| Compound | Case | Theory | Remark | Fermi contact term for ¹¹⁵In [MHz] | ¹¹⁵In HFCC (smallest-magnitude principal component) [MHz] | ¹¹⁵In A-tensor principal value (middle by absolute value) [MHz] | ¹¹⁵In hyperfine interaction along the principal axis of strongest coupling [MHz] |
|---|---|---|---|---|---|---|---|
| amorphous indium zinc oxide with an atomic In:Zn ratio of 1:3 | In atom (neighbours O at 2.11, 2.18, 2.19 and 2.27 Å; nearest metal Zn at 3.01 Å; 2.17 Å from the defect) with the most spin in its sphere at an O vacancy (charge +1; the missing O was bonded to 2 In and 1 Zn; nearest metals Zn at 1.8 Å, In at 2.2 Å, In at 2.3 Å, Zn at 3.2 Å and Zn at 3.3 Å) | HSE06 on r2SCAN geometries | not checked against measurements; a learned potential made the glass; it may ionize in a larger cell; this method's Ga and In couplings were 30 to 70% too small in two measured radicals; the isotropic part lacks core polarization; this form is never the stable one in HSE06 | 3872 | 3793 | 3802 | 4021 |
| amorphous InGaZnO4 of low density (5.24 g/cm³) | In atom (neighbours O at 2.01, 2.05 and 2.08 Å; nearest metal In at 3.11 Å; 1.6 Å from the defect) at an O vacancy (charge +1; the missing O was bonded to 3 In and 1 Zn; nearest metals In at 1.6 Å, In at 2.0 Å, In at 2.8 Å, Zn at 2.8 Å and Zn at 3.3 Å) | HSE06 on r2SCAN geometries | not checked against measurements; a learned potential made the glass; this method's Ga and In couplings were 30 to 70% too small in two measured radicals; the isotropic part lacks core polarization; this form is never the stable one in HSE06 | 1426 | 1342 | 1346 | 1592 |
| amorphous In-Ga-Zn-O (In:Ga:Zn = 1:1:2) | In atom (neighbours O at 2.08, 2.12, 2.12 and 2.18 Å; nearest metal Zn at 2.81 Å; 1.96 Å from the defect) with the most spin in its sphere at an O vacancy (charge +1; the missing O was bonded to 3 In and 1 Zn; nearest metals In at 2.0 Å, Zn at 2.0 Å, In at 2.4 Å, In at 2.8 Å and Zn at 3.7 Å) | r²SCAN | not checked against measurements; a learned potential made the glass; this method's Ga and In couplings were 30 to 70% too small in two measured radicals; the isotropic part lacks core polarization; this form is never the stable one in HSE06 | 2292 | 2231 | 2238 | 2407 |
| amorphous indium zinc oxide with an atomic In:Zn ratio of 1:2 | In atom (neighbours O at 2.05, 2.13, 2.15, 2.15 and 2.20 Å; nearest metal Zn at 2.93 Å; 3.23 Å from the defect) at an O vacancy holding two H (charge +1; as two H on metals; the missing O was bonded to 1 In and 3 Zn; nearest metals Zn at 1.7 Å, In at 1.9 Å, Zn at 2.2 Å, Zn at 2.7 Å and In at 3.2 Å) | HSE06 on r2SCAN geometries | a learned potential made the glass; this method's Ga and In couplings were 30 to 70% too small in two measured radicals; the isotropic part lacks core polarization; this form is never the stable one in HSE06 | -24.8 | -23.4 | -24.9 | -26.0 |
| amorphous In-Ga-Zn-O (In:Ga:Zn = 1:2:1) | In atom (neighbours O at 2.03, 2.13, 2.15, 2.17 and 2.24 Å; nearest metal Ga at 3.17 Å; 4.13 Å from the defect) at an O vacancy (charge +1; the missing O was bonded to 1 In, 2 Ga and 1 Zn; nearest metals Ga at 1.9 Å, Zn at 2.0 Å, In at 2.3 Å, Ga at 2.5 Å and Ga at 3.1 Å) | LAK on r2SCAN geometries | not checked against measurements; a learned potential made the glass; the isotropic part lacks core polarization; this form is never the stable one in HSE06 | 113 | 111 | 112 | 117 |
| amorphous indium zinc oxide with an atomic In:Zn ratio of 2:1 | In atom (neighbours O at 2.08, 2.11, 2.19, 2.20, 2.34 and 2.35 Å; nearest metal In at 3.12 Å; 6.65 Å from the defect) at an O vacancy holding one H (charge 0; as H on metal; the missing O was bonded to 4 In; nearest metals In at 2.0 Å, In at 2.2 Å, In at 2.2 Å, In at 2.7 Å and Zn at 3.6 Å) | r²SCAN | not checked against measurements; a learned potential made the glass; it may ionize in a larger cell; this method's Ga and In couplings were 30 to 70% too small in two measured radicals; the isotropic part lacks core polarization; this form is never the stable one in HSE06 | 105 | 102 | 103 | 109 |
| amorphous In-Ga-Zn-O (In:Ga:Zn = 5:1:3) | In atom (neighbours O at 2.11, 2.11, 2.18, 2.22, 2.24 and 2.28 Å; nearest metal Zn at 3.13 Å; 4.56 Å from the defect) at interstitial H (charge 0; as H on metal; nearest metals Zn at 1.8 Å, In at 2.0 Å, In at 2.7 Å, Zn at 2.9 Å and Zn at 3.6 Å) | HSE06 on r2SCAN geometries | a learned potential made the glass; the structure isn't a minimum in HSE06; this method's Ga and In couplings were 30 to 70% too small in two measured radicals; the isotropic part lacks core polarization; this form is never the stable one in HSE06 | -39.4 | -30.4 | -43.3 | -44.5 |
| amorphous In-Ga-Zn-O (In:Ga:Zn = 1:3:2) | In atom (neighbours O at 2.05, 2.07, 2.10, 2.13 and 2.32 Å; nearest metal In at 3.20 Å; 4.96 Å from the defect) at an O vacancy holding one H (charge 0; as H on metal; the missing O was bonded to 2 Ga and 1 Zn; nearest metals Ga at 1.7 Å, Ga at 1.8 Å, Zn at 2.0 Å, Ga at 3.5 Å and Zn at 3.6 Å) | r²SCAN | not checked against measurements; a learned potential made the glass; this method's Ga and In couplings were 30 to 70% too small in two measured radicals; the isotropic part lacks core polarization; this form is never the stable one in HSE06 | 81.9 | 78.1 | 78.2 | 89.4 |
| amorphous In-Ga-Zn oxide (In:Ga:Zn = 3:1:1) | In atom (neighbours O at 2.06, 2.10, 2.12, 2.17 and 2.30 Å; nearest metal In at 3.23 Å; 4.41 Å from the defect) at an O vacancy (charge +1; the missing O was bonded to 3 In and 1 Ga; nearest metals In at 1.9 Å, Ga at 2.0 Å, In at 2.7 Å, In at 2.7 Å and In at 3.6 Å) | HSE06 on r2SCAN geometries | not checked against measurements; a learned potential made the glass; this method's Ga and In couplings were 30 to 70% too small in two measured radicals; the isotropic part lacks core polarization; this form is never the stable one in HSE06 | 99.0 | 96.0 | 96.0 | 106 |
| amorphous In-Ga-Zn-O (In:Ga:Zn = 2:1:3) | In atom (neighbours O at 2.11, 2.17, 2.18, 2.19, 2.21 and 2.23 Å; nearest metal Zn at 2.88 Å; 3.48 Å from the defect) at an O vacancy holding one H (charge 0; as H on metal; the missing O was bonded to 2 In and 2 Zn; nearest metals Zn at 1.9 Å, In at 2.0 Å, Zn at 2.0 Å, In at 2.5 Å and In at 3.5 Å) | HSE06 on r2SCAN geometries | not checked against measurements; a learned potential made the glass; it may ionize in a larger cell; this method's Ga and In couplings were 30 to 70% too small in two measured radicals; the isotropic part lacks core polarization; this form is never the stable one in HSE06 | 63.4 | 61.4 | 62.0 | 66.7 |
| amorphous In-Ga-Zn-O (In:Ga:Zn = 2:1:1) | In atom (neighbours O at 2.07, 2.09, 2.10, 2.17 and 2.38 Å; nearest metal Ga at 3.17 Å; 2.52 Å from the defect) at an O vacancy (charge +1; the missing O was bonded to 2 In and 2 Zn; nearest metals Zn at 1.9 Å, Zn at 2.0 Å, In at 2.4 Å, In at 2.5 Å and Ga at 3.3 Å) | HSE06 on r2SCAN geometries | not checked against measurements; a learned potential made the glass; it may ionize in a larger cell; this method's Ga and In couplings were 30 to 70% too small in two measured radicals; the isotropic part lacks core polarization; this form is never the stable one in HSE06 | 223 | 221 | 222 | 227 |
| amorphous In-Ga-Zn-O (In:Ga:Zn = 3:1:2) | In atom (neighbours O at 2.03, 2.10, 2.11 and 2.13 Å; nearest metal Zn at 2.99 Å; 2.29 Å from the defect) at an O vacancy (charge +1; the missing O was bonded to 3 In; nearest metals In at 2.1 Å, In at 2.3 Å, In at 3.0 Å, Zn at 3.4 Å and Zn at 3.4 Å) | r²SCAN | not checked against measurements; a learned potential made the glass; it may ionize in a larger cell; this method's Ga and In couplings were 30 to 70% too small in two measured radicals; the isotropic part lacks core polarization; this form is never the stable one in HSE06 | 456 | 440 | 444 | 484 |
| amorphous In-Ga-Zn oxide (In:Ga:Zn = 3:2:1) | In atom (neighbours O at 2.10, 2.12, 2.12, 2.17 and 2.19 Å; nearest metal Ga at 3.00 Å; 3.94 Å from the defect) at an O vacancy (charge +1; the missing O was bonded to 1 In, 1 Ga and 2 Zn; nearest metals Ga at 1.9 Å, Zn at 2.2 Å, Zn at 2.2 Å, In at 2.4 Å and In at 3.5 Å) | HSE06 on r2SCAN geometries | not checked against measurements; a learned potential made the glass; it may ionize in a larger cell; this method's Ga and In couplings were 30 to 70% too small in two measured radicals; the isotropic part lacks core polarization; this form is never the stable one in HSE06 | 103 | 101 | 101 | 108 |
| amorphous indium zinc oxide with an atomic In:Zn ratio of 5:1 | In atom (neighbours O at 2.05, 2.09, 2.15, 2.22 and 2.23 Å; nearest metal In at 3.13 Å; 3.96 Å from the defect) at an O vacancy (charge +1; the missing O was bonded to 2 In and 1 Zn; nearest metals In at 1.6 Å, Zn at 2.1 Å, In at 2.5 Å, In at 2.6 Å and Zn at 2.7 Å) | r²SCAN | not checked against measurements; a learned potential made the glass; it may ionize in a larger cell; this method's Ga and In couplings were 30 to 70% too small in two measured radicals; the isotropic part lacks core polarization; this form is never the stable one in HSE06 | 101 | 98.0 | 99.0 | 106 |
| amorphous In-Ga-Zn oxide (In:Ga:Zn = 2:3:1) | In atom (neighbours O at 2.11, 2.11, 2.14, 2.17 and 2.19 Å; nearest metal Zn at 2.88 Å; 4.65 Å from the defect) at an O vacancy (charge +1; the missing O was bonded to 2 In and 1 Ga; nearest metals In at 2.3 Å, In at 2.4 Å, Ga at 2.9 Å, In at 3.0 Å and Zn at 3.4 Å) | LAK on r2SCAN geometries | not checked against measurements; a learned potential made the glass; it may ionize in a larger cell; the isotropic part lacks core polarization; this form is never the stable one in HSE06 | 209 | 208 | 209 | 210 |
| amorphous indium gallium oxide with an atomic In:Ga ratio of 1:1 | In atom (neighbours O at 2.09, 2.21, 2.25, 2.33 and 2.35 Å; nearest metal Ga at 3.15 Å; 2.07 Å from the defect) with the most spin in its sphere at an O vacancy (charge +1; the missing O was bonded to 3 In; nearest metals In at 2.0 Å, In at 2.1 Å, In at 2.5 Å, Ga at 3.4 Å and In at 3.4 Å) | r²SCAN | not checked against measurements; a learned potential made the glass; this method's Ga and In couplings were 30 to 70% too small in two measured radicals; the isotropic part lacks core polarization; this form is never the stable one in HSE06 | 3961 | 3875 | 3877 | 4130 |
| amorphous In-Ga oxide (In:Ga = 2:1) | In atom (neighbours O at 2.00, 2.07, 2.12, 2.15, 2.34 and 2.45 Å; nearest metal In at 2.96 Å; 5.21 Å from the defect) at an O vacancy (charge +1; the missing O was bonded to 2 In and 1 Ga; nearest metals Ga at 1.8 Å, In at 2.2 Å, In at 2.6 Å, In at 3.2 Å and In at 3.4 Å) | HSE06 on r2SCAN geometries | not checked against measurements; a learned potential made the glass; it may ionize in a larger cell; this method's Ga and In couplings were 30 to 70% too small in two measured radicals; the isotropic part lacks core polarization; this form is never the stable one in HSE06 | 105 | 102 | 103 | 111 |
| amorphous In-Ga-Zn oxide (In:Ga:Zn = 4:1:1) | In atom (neighbours O at 2.07, 2.11, 2.16, 2.20 and 2.46 Å; nearest metal In at 3.05 Å; 2.33 Å from the defect) at an O vacancy (charge +1; the missing O was bonded to 4 In; nearest metals In at 2.2 Å, In at 2.3 Å, In at 2.5 Å, In at 2.7 Å and Ga at 3.3 Å) | HSE06 on r2SCAN geometries | not checked against measurements; a learned potential made the glass; it may ionize in a larger cell; this method's Ga and In couplings were 30 to 70% too small in two measured radicals; the isotropic part lacks core polarization; this form is never the stable one in HSE06 | 1404 | 1366 | 1367 | 1480 |
| amorphous In-Ga oxide (In:Ga = 1:2) | In atom (neighbours O at 2.11, 2.15, 2.15 and 2.24 Å; nearest metal Ga at 3.08 Å; 2.11 Å from the defect) with the most spin in its sphere at an O vacancy (charge +1; the missing O was bonded to 1 In and 3 Ga; nearest metals Ga at 2.1 Å, In at 2.1 Å, Ga at 2.2 Å, Ga at 2.4 Å and Ga at 3.2 Å) | HSE06 on r2SCAN geometries | not checked against measurements; a learned potential made the glass; it may ionize in a larger cell; this method's Ga and In couplings were 30 to 70% too small in two measured radicals; the isotropic part lacks core polarization; this form is never the stable one in HSE06 | 4387 | 4313 | 4314 | 4535 |
| amorphous In-Ga-Zn oxide (In:Ga:Zn = 5:1:6) | In atom (neighbours O at 2.12, 2.17, 2.18, 2.18, 2.24 and 2.24 Å; nearest metal Zn at 2.88 Å; 3.36 Å from the defect) at interstitial H (charge 0; as H on metal; nearest metals Zn at 1.7 Å, In at 2.5 Å, Zn at 3.1 Å, In at 3.1 Å and In at 3.3 Å) | LAK on r2SCAN geometries | a learned potential made the glass; the structure isn't a minimum in HSE06; the isotropic part lacks core polarization; this form is never the stable one in HSE06 | -57.0 | -54.7 | -56.1 | -60.0 |
| amorphous indium gallium oxide with an atomic In:Ga ratio of 1:5 | In atom (neighbours O at 2.11, 2.12, 2.15, 2.20 and 2.58 Å; nearest metal Ga at 2.93 Å; 2.09 Å from the defect) at an O vacancy holding one H (charge 0; as H on metal; the missing O was bonded to 1 In and 2 Ga; nearest metals Ga at 1.9 Å, In at 2.1 Å, Ga at 2.1 Å, Ga at 3.1 Å and Ga at 3.6 Å) | HSE06 on r2SCAN geometries | not checked against measurements; a learned potential made the glass; this method's Ga and In couplings were 30 to 70% too small in two measured radicals; the isotropic part lacks core polarization; this form is never the stable one in HSE06 | 1709 | 1654 | 1661 | 1812 |
| amorphous indium zinc oxide with an atomic In:Zn ratio of 1:1 | In atom (neighbours O at 2.09, 2.12, 2.19, 2.28 and 2.32 Å; nearest metal Zn at 2.91 Å; 2.0 Å from the defect) at an O vacancy (charge +1; the missing O was bonded to 2 In and 1 Zn; nearest metals In at 1.9 Å, In at 2.0 Å, Zn at 2.1 Å, Zn at 3.4 Å and Zn at 3.4 Å) | HSE06 on r2SCAN geometries | not checked against measurements; a learned potential made the glass; it may ionize in a larger cell; this method's Ga and In couplings were 30 to 70% too small in two measured radicals; the isotropic part lacks core polarization; this form is never the stable one in HSE06 | 658 | 628 | 632 | 713 |